DFT results

Formula  System  Method  Remark  Effective correlation energy U [eV]
low-density a-InGaZnO4 (5.24 g/cm³) with interstitial O  site where it relaxes to a peroxide ion in the 0 charge state, with one O coordinated to In at 2.18 and 2.21 Å and the other to Ga at 1.96 Å and In at 2.22 Å  HSE06 (relaxed in HSE06)  a learned potential made the glass; not checked against measurements, and a related check on crystals missed; one site in one model; a lower form of another sort isn't counted  -0.92